{"formula": "Ar–Cu pair (neutral atoms, isolated)", "case": "lowest-energy electronic solution found, head-on encounter, energy as ECM", "xc": "scalar-relativistic CCSD(T)", "remark": "not checked against measurements", "distance of closest approach (at 1 eV) [Å]": 1.982, "distance of closest approach (at 3 eV) [Å]": 1.710, "distance of closest approach (at 10 eV) [Å]": 1.444, "distance of closest approach (at 30 eV) [Å]": 1.197, "distance of closest approach (at 100 eV) [Å]": 0.919, "distance of closest approach (at 300 eV) [Å]": 0.700}
{"formula": "V–As pair (neutral atoms, isolated)", "case": "lowest-energy electronic solution found, head-on encounter, energy as ECM", "xc": "scalar-relativistic ωB97M-V", "remark": "not checked against measurements", "distance of closest approach (at 1 eV) [Å]": 1.764, "distance of closest approach (at 3 eV) [Å]": 1.675, "distance of closest approach (at 10 eV) [Å]": 1.502, "distance of closest approach (at 30 eV) [Å]": 1.275, "distance of closest approach (at 100 eV) [Å]": 1.014, "distance of closest approach (at 300 eV) [Å]": 0.772}
{"formula": "Mg–Zn pair (neutral atoms, isolated)", "case": "lowest-energy electronic solution found, head-on encounter, energy as ECM", "xc": "scalar-relativistic CCSD(T)", "remark": "not checked against measurements", "distance of closest approach (at 1000 eV) [Å]": 0.446, "distance of closest approach (at 3000 eV) [Å]": 0.2946}
{"formula": "Mg–S pair (neutral atoms, isolated)", "case": "lowest-energy electronic solution found, head-on encounter, energy as ECM", "xc": "scalar-relativistic LDA", "remark": "not checked against measurements", "distance of closest approach (at 1 eV) [Å]": 1.625, "distance of closest approach (at 3 eV) [Å]": 1.546, "distance of closest approach (at 10 eV) [Å]": 1.375, "distance of closest approach (at 30 eV) [Å]": 1.122, "distance of closest approach (at 100 eV) [Å]": 0.819, "distance of closest approach (at 300 eV) [Å]": 0.599}
{"formula": "Mg–Ti pair (neutral atoms, isolated)", "case": "lowest-energy electronic solution found, head-on encounter, energy as ECM", "xc": "scalar-relativistic LDA", "remark": "not checked against measurements", "distance of closest approach (at 1000 eV) [Å]": 0.4183, "distance of closest approach (at 3000 eV) [Å]": 0.2633}
{"formula": "As–Lu pair (neutral atoms, isolated)", "case": "lowest-energy electronic solution found, head-on encounter, energy as ECM", "xc": "scalar-relativistic LDA", "remark": "not checked against measurements", "distance of closest approach (at 1 eV) [Å]": 1.830, "distance of closest approach (at 3 eV) [Å]": 1.760, "distance of closest approach (at 10 eV) [Å]": 1.603, "distance of closest approach (at 30 eV) [Å]": 1.386, "distance of closest approach (at 100 eV) [Å]": 1.126, "distance of closest approach (at 300 eV) [Å]": 0.890}
{"formula": "Na–Cl pair (neutral atoms, isolated)", "case": "lowest-energy electronic solution found, head-on encounter, energy as ECM", "xc": "scalar-relativistic Hartree-Fock", "remark": "not checked against measurements", "distance of closest approach (at 1 eV) [Å]": 1.714, "distance of closest approach (at 3 eV) [Å]": 1.625, "distance of closest approach (at 10 eV) [Å]": 1.432, "distance of closest approach (at 30 eV) [Å]": 1.143, "distance of closest approach (at 100 eV) [Å]": 0.816, "distance of closest approach (at 300 eV) [Å]": 0.597}
{"formula": "Y–Os pair (neutral atoms, isolated)", "case": "lowest-energy electronic solution found, head-on encounter, energy as ECM", "xc": "scalar-relativistic PBE0", "remark": "not checked against measurements; lacks spin-orbit coupling, which matters here", "distance of closest approach (at 1 eV) [Å]": 1.718, "distance of closest approach (at 3 eV) [Å]": 1.663, "distance of closest approach (at 10 eV) [Å]": 1.545, "distance of closest approach (at 30 eV) [Å]": 1.383, "distance of closest approach (at 100 eV) [Å]": 1.160}
{"formula": "an isolated pair of neutral Al and Zn atoms", "case": "lowest electronic state found, head-on collision, by centre-of-mass energy", "xc": "scalar-relativistic ωB97M-V", "remark": "not checked against measurements", "distance of closest approach (at 1 eV) [Å]": 2.017, "distance of closest approach (at 3 eV) [Å]": 1.790, "distance of closest approach (at 10 eV) [Å]": 1.478, "distance of closest approach (at 30 eV) [Å]": 1.170, "distance of closest approach (at 100 eV) [Å]": 0.892, "distance of closest approach (at 300 eV) [Å]": 0.680}
{"formula": "Al–Sc pair (neutral atoms, isolated)", "case": "lowest-energy electronic solution found, head-on encounter, energy as ECM", "xc": "scalar-relativistic LDA", "remark": "not checked against measurements", "distance of closest approach (at 1 eV) [Å]": 1.872, "distance of closest approach (at 3 eV) [Å]": 1.710, "distance of closest approach (at 10 eV) [Å]": 1.446, "distance of closest approach (at 30 eV) [Å]": 1.198, "distance of closest approach (at 100 eV) [Å]": 0.923, "distance of closest approach (at 300 eV) [Å]": 0.644}
{"formula": "an isolated pair of neutral In and Ta atoms", "case": "lowest electronic state found, head-on collision, by centre-of-mass energy", "xc": "scalar-relativistic PBE0", "remark": "not checked against measurements; lacks spin-orbit coupling, which matters here", "distance of closest approach (at 1 eV) [Å]": 2.156, "distance of closest approach (at 3 eV) [Å]": 2.030, "distance of closest approach (at 10 eV) [Å]": 1.792, "distance of closest approach (at 30 eV) [Å]": 1.527, "distance of closest approach (at 100 eV) [Å]": 1.230}
{"formula": "Mg–Pt pair (neutral atoms, isolated)", "case": "lowest-energy electronic solution found, head-on encounter, energy as ECM", "xc": "scalar-relativistic LDA", "remark": "not checked against measurements", "distance of closest approach (at 300 eV) [Å]": 0.780, "distance of closest approach (at 1000 eV) [Å]": 0.552, "distance of closest approach (at 3000 eV) [Å]": 0.3821}
{"formula": "an isolated pair of neutral Sn and Ba atoms", "case": "lowest electronic state found, head-on collision, by centre-of-mass energy", "xc": "scalar-relativistic MP2", "remark": "not checked against measurements", "distance of closest approach (at 1 eV) [Å]": 2.387, "distance of closest approach (at 3 eV) [Å]": 2.194, "distance of closest approach (at 10 eV) [Å]": 1.920, "distance of closest approach (at 30 eV) [Å]": 1.631, "distance of closest approach (at 100 eV) [Å]": 1.295, "distance of closest approach (at 300 eV) [Å]": 1.014}
{"formula": "F–Cr pair (neutral atoms, isolated)", "case": "lowest-energy electronic solution found, head-on encounter, energy as ECM", "xc": "scalar-relativistic MP2", "remark": "not checked against measurements; less sure, as one determinant describes the pair poorly", "distance of closest approach (at 3000 eV) [Å]": 0.2395}
{"formula": "Ba–La pair (neutral atoms, isolated)", "case": "lowest-energy electronic solution found, head-on encounter, energy as ECM", "xc": "scalar-relativistic PBE0", "remark": "not checked against measurements", "distance of closest approach (at 1 eV) [Å]": 2.387, "distance of closest approach (at 3 eV) [Å]": 2.227, "distance of closest approach (at 10 eV) [Å]": 1.974, "distance of closest approach (at 30 eV) [Å]": 1.695, "distance of closest approach (at 100 eV) [Å]": 1.356, "distance of closest approach (at 300 eV) [Å]": 1.033}
{"formula": "F–W pair (neutral atoms, isolated)", "case": "lowest-energy electronic solution found, head-on encounter, energy as ECM", "xc": "scalar-relativistic ωB97M-V", "remark": "not checked against measurements; lacks spin-orbit coupling, which matters here", "distance of closest approach (at 1 eV) [Å]": 1.411, "distance of closest approach (at 3 eV) [Å]": 1.366, "distance of closest approach (at 10 eV) [Å]": 1.260, "distance of closest approach (at 30 eV) [Å]": 1.105, "distance of closest approach (at 100 eV) [Å]": 0.891}
{"formula": "Mo–Ru pair (neutral atoms, isolated)", "case": "lowest-energy electronic solution found, head-on encounter, energy as ECM", "xc": "scalar-relativistic r2SCAN", "remark": "not checked against measurements", "distance of closest approach (at 1 eV) [Å]": 1.650, "distance of closest approach (at 3 eV) [Å]": 1.598, "distance of closest approach (at 10 eV) [Å]": 1.484, "distance of closest approach (at 30 eV) [Å]": 1.327, "distance of closest approach (at 100 eV) [Å]": 1.112, "distance of closest approach (at 300 eV) [Å]": 0.904}
{"formula": "Ga–Mo pair (neutral atoms, isolated)", "case": "lowest-energy electronic solution found, head-on encounter, energy as ECM", "xc": "scalar-relativistic LDA", "remark": "not checked against measurements", "distance of closest approach (at 1000 eV) [Å]": 0.612, "distance of closest approach (at 3000 eV) [Å]": 0.4364}
{"formula": "Si–Fe pair (neutral atoms, isolated)", "case": "lowest-energy electronic solution found, head-on encounter, energy as ECM", "xc": "scalar-relativistic ωB97M-V", "remark": "not checked against measurements", "distance of closest approach (at 1 eV) [Å]": 1.647, "distance of closest approach (at 3 eV) [Å]": 1.549, "distance of closest approach (at 10 eV) [Å]": 1.354, "distance of closest approach (at 30 eV) [Å]": 1.130, "distance of closest approach (at 100 eV) [Å]": 0.885, "distance of closest approach (at 300 eV) [Å]": 0.672}
{"formula": "Ca–Hg pair (neutral atoms, isolated)", "case": "lowest-energy electronic solution found, head-on encounter, energy as ECM", "xc": "scalar-relativistic CCSD(T)", "remark": "not checked against measurements", "distance of closest approach (at 1 eV) [Å]": 2.570, "distance of closest approach (at 3 eV) [Å]": 2.223, "distance of closest approach (at 10 eV) [Å]": 1.815, "distance of closest approach (at 30 eV) [Å]": 1.465, "distance of closest approach (at 100 eV) [Å]": 1.135}
{"formula": "Br–Sb pair (neutral atoms, isolated)", "case": "lowest-energy electronic solution found, head-on encounter, energy as ECM", "xc": "scalar-relativistic ωB97M-V", "remark": "not checked against measurements", "distance of closest approach (at 1 eV) [Å]": 1.957, "distance of closest approach (at 3 eV) [Å]": 1.875, "distance of closest approach (at 10 eV) [Å]": 1.704, "distance of closest approach (at 30 eV) [Å]": 1.477, "distance of closest approach (at 100 eV) [Å]": 1.181, "distance of closest approach (at 300 eV) [Å]": 0.924}
{"formula": "an isolated pair of neutral N and Cr atoms", "case": "lowest electronic state found, head-on collision, by centre-of-mass energy", "xc": "scalar-relativistic Hartree-Fock", "remark": "not checked against measurements", "distance of closest approach (at 3 eV) [Å]": 1.393, "distance of closest approach (at 10 eV) [Å]": 1.132, "distance of closest approach (at 30 eV) [Å]": 0.927, "distance of closest approach (at 100 eV) [Å]": 0.720, "distance of closest approach (at 300 eV) [Å]": 0.543, "distance of closest approach (at 1000 eV) [Å]": 0.3508}
{"formula": "Cr–Hg pair (neutral atoms, isolated)", "case": "lowest-energy electronic solution found, head-on encounter, energy as ECM", "xc": "scalar-relativistic r2SCAN", "remark": "not checked against measurements", "distance of closest approach (at 1 eV) [Å]": 2.179, "distance of closest approach (at 3 eV) [Å]": 1.983, "distance of closest approach (at 10 eV) [Å]": 1.713, "distance of closest approach (at 30 eV) [Å]": 1.434, "distance of closest approach (at 100 eV) [Å]": 1.128, "distance of closest approach (at 300 eV) [Å]": 0.879}
{"formula": "Sc–Br pair (neutral atoms, isolated)", "case": "lowest-energy electronic solution found, head-on encounter, energy as ECM", "xc": "scalar-relativistic MP2", "remark": "not checked against measurements; less sure, as one determinant describes the pair poorly", "distance of closest approach (at 100 eV) [Å]": 1.051}
{"formula": "Li–Zn pair (neutral atoms, isolated)", "case": "lowest-energy electronic solution found, head-on encounter, energy as ECM", "xc": "scalar-relativistic CCSD(T)", "remark": "not checked against measurements", "distance of closest approach (at 1 eV) [Å]": 1.961, "distance of closest approach (at 3 eV) [Å]": 1.599, "distance of closest approach (at 10 eV) [Å]": 1.192, "distance of closest approach (at 30 eV) [Å]": 0.890, "distance of closest approach (at 100 eV) [Å]": 0.637, "distance of closest approach (at 300 eV) [Å]": 0.4327}
{"formula": "Na–Lu pair (neutral atoms, isolated)", "case": "lowest-energy electronic solution found, head-on encounter, energy as ECM", "xc": "scalar-relativistic LDA", "remark": "not checked against measurements", "distance of closest approach (at 1000 eV) [Å]": 0.519, "distance of closest approach (at 3000 eV) [Å]": 0.3569}
{"formula": "an isolated pair of neutral Co and As atoms", "case": "lowest electronic state found, head-on collision, by centre-of-mass energy", "xc": "scalar-relativistic r2SCAN", "remark": "not checked against measurements; r2SCAN's free Co atom has a configuration that isn't the lowest in CCSD(T)", "distance of closest approach (at 1 eV) [Å]": 1.670, "distance of closest approach (at 3 eV) [Å]": 1.591, "distance of closest approach (at 10 eV) [Å]": 1.429, "distance of closest approach (at 30 eV) [Å]": 1.232, "distance of closest approach (at 100 eV) [Å]": 0.995}
{"formula": "Cd–Os pair (neutral atoms, isolated)", "case": "lowest-energy electronic solution found, head-on encounter, energy as ECM", "xc": "scalar-relativistic PBE0", "remark": "not checked against measurements; lacks spin-orbit coupling, which matters here", "distance of closest approach (at 1 eV) [Å]": 2.186, "distance of closest approach (at 3 eV) [Å]": 2.031, "distance of closest approach (at 10 eV) [Å]": 1.786, "distance of closest approach (at 30 eV) [Å]": 1.524, "distance of closest approach (at 100 eV) [Å]": 1.230}
{"formula": "an isolated pair of neutral As and Ta atoms", "case": "lowest electronic state found, head-on collision, by centre-of-mass energy", "xc": "scalar-relativistic Hartree-Fock", "remark": "not checked against measurements", "distance of closest approach (at 300 eV) [Å]": 0.900, "distance of closest approach (at 1000 eV) [Å]": 0.667, "distance of closest approach (at 3000 eV) [Å]": 0.4922}
{"formula": "Mn–Zn pair (neutral atoms, isolated)", "case": "lowest-energy electronic solution found, head-on encounter, energy as ECM", "xc": "scalar-relativistic ωB97M-V", "remark": "not checked against measurements", "distance of closest approach (at 1000 eV) [Å]": 0.528, "distance of closest approach (at 3000 eV) [Å]": 0.3741}
{"formula": "Ar–Sb pair (neutral atoms, isolated)", "case": "lowest-energy electronic solution found, head-on encounter, energy as ECM", "xc": "scalar-relativistic PBE0", "remark": "not checked against measurements", "distance of closest approach (at 1 eV) [Å]": 2.644, "distance of closest approach (at 3 eV) [Å]": 2.157, "distance of closest approach (at 10 eV) [Å]": 1.756, "distance of closest approach (at 30 eV) [Å]": 1.454, "distance of closest approach (at 100 eV) [Å]": 1.129, "distance of closest approach (at 300 eV) [Å]": 0.843}
{"formula": "Ti–Tc pair (neutral atoms, isolated)", "case": "lowest-energy electronic solution found, head-on encounter, energy as ECM", "xc": "scalar-relativistic MP2", "remark": "not checked against measurements", "distance of closest approach (at 100 eV) [Å]": 0.992, "distance of closest approach (at 1000 eV) [Å]": 0.584, "distance of closest approach (at 3000 eV) [Å]": 0.4018}